Computed values

4H-SiC, K substituting for C, hexagonal C position in the 4H lattice, charge q = +1, 2 unpaired e⁻, free-carrier scattering omitted, defects at 1E20/cm3, directional avg. by HSE06 (partly with r2SCAN force constants) + T-matrix and Boltzmann transport (remark: the same calculation in r2SCAN missed its lab check on dopants that give free carriers; the defect's scattering is probably a little low; leaves out scattering by the defect's spin or reorientation; from a small supercell, whose images affect the defect strongly) -> relative decrease in lattice thermal conductivity κ_L at 300 K 62 %, additional thermal resistivity at 300 K 3.4 m K/kW
Si2Cl6 adsorbed on Si-terminated CoSi2(111) precovered with 3.4 acac per nm², 1.49 nm² cell, acac: acetylacetonate by r2SCAN+rVV10//rev-vdW-DF2 (remark: the same calculation in rev-vdW-DF2 missed its lab check on clean surfaces; the surface itself rearranges; the layer rearranges into a lower form than its reference; the layer has a lower arrangement that the search missed; the clean surface's cell may differ in width) -> adsorption energy penalty vs. the clean surface (positive = weaker binding) 0.03 eV
α-cristobalite SiO₂(101) slab bearing 4.9 single silanols (≡Si-OH) per square nanometer of surface, band of the symmetric Mo-Cl stretch of Cl bonded to Mo (one mode per cell) at the reacting site before the step O-MoCl4* + AlMe3 → O-MoMeCl3* + AlMe2Cl (earlier: MoCl5 binds at O-H and loses Cl as HCl), lateral cell size 1.6 nm² by r2SCAN+rVV10 (remark: such values missed their lab check in r2SCAN+rVV10) -> harm. freq. 402 1/cm
InGaZnO₄ (amorphous, low density, 4.75 g/cm³), O atom (neighbours Ga at 1.81 Å (which has 4 O), Ga at 1.85 Å (4 O), Zn at 1.96 Å (4 O)), pristine, quenched model 5, 1 eV broadening, energies calibrated against the measured ZnO peak by LAK with a full core hole on r2SCAN geometries (remark: not checked against measurements; a learned potential made the glass) -> X-ray absorption cross section at the single peak of the oxygen K edge 1.16 Mb
clean Si(001)-2×1, band of the antisymmetric Si-Cl stretch of Cl bonded to Si (one mode per cell) at the reacting site after the step SiH2Cl2(g) → SiHCl2* + H* (at the two atoms of one dimer (bare Si and bare Si)), 2.4 nm² cell by r2SCAN+rVV10 (remark: not checked against measurements; the product may have lower forms) -> infrared intensity per cell for polarization perpendicular to the surface 0.2 km/mol
beta-Ga2O3 (C2/m), Fe on Ga's site next to Hf on Ga's site, charge +1, spin 5/2, on the Ga site with 6 O at a mean 2.00 Å and the Ga site with 6 O at a mean 2.00 Å, about C1 symmetry, nucleus: O with 3 Ga at 1.87 to 2.09 Å and 1 Fe at 2.05 Å, 2.05 Å from the atom with the most spin by HSE06 hybrid DFT -> N_p↑ − N_p↓ in the atom's PAW sphere 0.071 electrons
ScN (Fm-3m), cleavage on the (110) plane, cut between atomic planes 1.59 Å apart, with Sc and N outermost on both sides by r2SCAN meta-GGA (remark: on a k-mesh that may miss the band edges) -> calculated band gap at a rigid opening of 1.4 Å 0.15 eV, calculated band gap at a rigid opening of 1.9 Å 0.09 eV, calculated band gap at a rigid opening of 2.6 Å 0.06 eV, calculated band gap at a rigid opening of 3.6 Å 0.04 eV
CH₃C(CH₃)NCCH₂ on η2-CuAl(001) with mixed Al/Cu termination (cell axes ordered b < c < a) by rev-vdW-DF2 -> shortest C–Al bond length between adsorbate and surface 2.03 Å, shortest N–Al bond length between adsorbate and surface 2.06 Å, longest carbon-carbon bond length in the adsorbate 1.50 Å, maximum C–N bond distance in the adsorbate 1.44 Å
YF₃(010) with one added YF₃ unit, reaction Y* + F* + HCl(g) → YCl* + HF(g) at the added Y atom (originally bonded to 6 F), lateral cell area of 1.66 nm² by ωB97M-V//r2SCAN+rVV10 (remark: not checked against measurements) -> ΔE_rxn for the ligand-uptake step 0.02 eV
adsorbate-free (1-102) surface of alpha-phase Al₂O₃, etch step *Al + *OH + HF(g) → *Al-F + H2O(g) (HF turning OH into H2O; once the site has reacted with 1 HF), periodic slab with a lateral area of 1.22 nm² by r2SCAN+rVV10 -> zero-point energy correction to the barrier relative to the adsorbed reactant -0.04 eV, ZPE correction to E_TS (referenced to the separated reactants) 0.02 eV, zero-point contribution to the adsorption energy of the reactant 0.06 eV, ZPE correction to the reaction energy (separated reactants → separated products) -0.05 eV
Ag_4 cluster on the clean RuO₂(110) surface, prior to any reaction with the substrate by RPBE (remark: the same calculation in r2SCAN+rVV10 missed its lab check; the slab's magnetism may be an artefact) -> E_upright/heaped − E_flat 0.02 eV
the aqueous cleavage of the Si-N bond of SiF2-NH in the ring SiF2NH(SiH2NH) (a cluster model of silicon nitride) by OH⁻, 3 further explicit waters, etchant at 1 mol/L, associative path by DLPNO-CCSD(T)/CBS//B3LYP-D4 plus ωB97M-V/SMD solvation (remark: this method missed its lab check; ωB97M-V's Si-N barriers are far below those from measured etch rates) -> Gibbs energy of activation at 25 °C taken as the largest increase from the reactants or any preceding minimum 39.3 kJ mol⁻¹, log10(k_Eyring/s⁻¹) per bond at 25 °C with 1 mol/L etchant 5.9
cubic Mo₃Si (Pm-3n), Be substituting for Mo, rich limits from the elemental reference phases or the onset of spontaneous vacancy formation, neglecting secondary compound phases by PBEsol on r2SCAN geometries (remark: not checked against measurements) -> dissolution energy of Be from bulk Be (Mo-rich) 1.47 eV, dissolution energy of Be from bulk Be (Si-rich) 0.97 eV
amorphous In-Ga-Zn oxide (In:Ga:Zn = 2:3:1), Zn atom (bonded to 3 O; to 4 O without the defect; 3.19 Å from the defect) at interstitial H (charge -1; as a hydroxyl; nearest metals Ga at 2.3 Å, In at 2.8 Å, In at 2.8 Å, In at 2.9 Å and Ga at 2.9 Å) by LAK on r2SCAN geometries (remark: such values missed their lab check; a learned potential made the glass; metals trap two of the electrons, and in HSE06 such forms are almost never as stable as charge +1; includes a lasting rearrangement of the glass) -> nuclear quadrupole coupling constant C_Q of ⁶⁷Zn 8.3 MHz
TaNI₃* dissociation to TaNI₂* + I* over ε-TaN(10-11) with N termination by rev-vdW-DF2 (remark: this method missed its lab check; the saddle has no imaginary mode on a rigid slab) -> barrier height from the adsorbed reactant to the transition state 0.00 eV
rock-salt TiN (Fm-3m), vacancy-mediated vanadium diffusion on the Ti sublattice, path: the lowest for long-range travel by RPBE (remark: a rival form or path lies close; not checked against measurements) -> migration volume (positive if pressure raises the barrier) 7.2 Å³, lowest slope of migration energy vs. tensile biaxial strain in the (001) plane among hop orientations -254 meV/%, highest slope of migration energy vs. tensile biaxial strain in the (001) plane among hop orientations -145 meV/%, minimum strain derivative of the migration barrier over orientations, uniaxial stress along [100] (tensile strain positive) -103 meV/%, maximum strain derivative of the migration barrier over orientations, uniaxial stress along [100] (tensile strain positive) -15 meV/%